Computed values

* TiSnS4 in P2/m: r²SCAN+rVV10 density of states within about 0.2 eV of the Fermi level 0.073 states/eV per atom
* orthorhombic CuPt3 in Pmmm, No. 47: WC density of states within about 0.2 eV of the Fermi level 1.388 states/eV per atom
* WMo2 in Fmmm, (001) surface, 6.7 Å film: GGA-PBE density of states within about 0.2 eV of the Fermi level 0.987 states/eV per atom
* tetragonal molybdenum disilicide(0 0 1) slab, 3.9 Å slab: GGA-PBE density of states within about 0.2 eV of the Fermi level 1.141 states/eV per atom
* PdAg2 in C2/m, (100) surface, 6.9 Å film: GGA-PBE density of states within about 0.2 eV of the Fermi level 0.373 states/eV per atom
* ZrGa2-type Al2Ti(1 0 0) slab, 9.8 Å slab: DFT-LDA density of states within about 0.2 eV of the Fermi level 0.685 states/eV per atom
* cubic yttrium hexaboride (YB6) in Pm-3m, No. 221, (1 1 1) surface plane, 11.7 Å slab: GGA-PBEsol density of states within about 0.2 eV of the Fermi level 0.118 states/eV per atom
* hexagonal ordered TaAs0.5P0.5 in P-6m2, No. 187: AM05 density of states within about 0.2 eV of the Fermi level 0.157 states/eV per atom, mean Fermi velocity 3.299 10⁵ m/s
* W4Mo in C2/m, (100) surface, 12.9 Å film: GGA-PBEsol density of states within about 0.2 eV of the Fermi level 0.724 states/eV per atom
* hexagonal InSc2 in P63/mmc, No. 194: GGA-PBEsol density of states within about 0.2 eV of the Fermi level 1.352 states/eV per atom
* monoclinic NiFeB2(0 1 0) slab in P21/m, No. 11, 9.1 Å slab: r2SCAN meta-GGA (remark: doubtful) density of states within about 0.2 eV of the Fermi level 0.387 states/eV per atom
* tetragonal Al3CuLa(1 0 0) slab in I4mm, No. 107, 8.6 Å slab: GGA-PBE density of states within about 0.2 eV of the Fermi level 0.631 states/eV per atom
* ZrTiSi4 in P2/c, (001) surface, 4.3 Å film: r2SCAN meta-GGA density of states within about 0.2 eV of the Fermi level 0.459 states/eV per atom
* hexagonal PbTaSe2(11-20) slab in P-6m2, No. 187, 3.5 Å slab: GGA-PBE (remark: doubtful) density of states within about 0.2 eV of the Fermi level 0.504 states/eV per atom
* tetragonal PdCoFe(1 0 0) slab in I4mm, No. 107, 7.0 Å slab: AM05 density of states within about 0.2 eV of the Fermi level 0.963 states/eV per atom, spin polarisation near the Fermi level -65.04 %, largest spin moment on one atom 3.166 μB
* orthorhombic ordered PtSn0.5Si0.5(1 0 0) slab in Pmn21, No. 31, 5.4 Å slab: r2SCAN meta-GGA (remark: doubtful) density of states within about 0.2 eV of the Fermi level 0.422 states/eV per atom
* CuGaOS in P3m1: PBEsol+D3(BJ) density of states within about 0.2 eV of the Fermi level 0.311 states/eV per atom
* CdI2-type vanadium ditelluride, two-dimensional crystal, 1L nanosheet: optB86b-vdW density of states within about 0.2 eV of the Fermi level 0.699 states/eV per atom, spin polarisation near the Fermi level -22.52 %, largest spin moment on one atom 0.610 μB
* orthorhombic VHfO4(0 1 0) slab in Cmmm, No. 65, 9.9 Å slab: GGA-PBEsol density of states within about 0.2 eV of the Fermi level 0.375 states/eV per atom, spin polarisation near the Fermi level 100 %, largest spin moment on one atom 1.307 μB
* tetra-auricupride (CuAu), (1 1 0) surface plane, 4.0 Å slab: r2SCAN meta-GGA density of states within about 0.2 eV of the Fermi level 0.306 states/eV per atom
* monoclinic TaHf2S2Se4 in Cm, No. 8, two-dimensional crystal, 2 layers thick: r²SCAN+rVV10 density of states within about 0.2 eV of the Fermi level 0.297 states/eV per atom
* rock-salt nickel hydride(1 1 0) slab, 9.1 Å slab: DFT-LDA density of states within about 0.2 eV of the Fermi level 0.610 states/eV per atom
* HfSi in P63/mmc, (11-20) surface, 9.3 Å film: GGA-PBE density of states within about 0.2 eV of the Fermi level 0.502 states/eV per atom
* orthorhombic BiGaNiIr(1 0 0) slab in Pmn21, No. 31, 7.8 Å slab: DFT-LDA density of states within about 0.2 eV of the Fermi level 0.557 states/eV per atom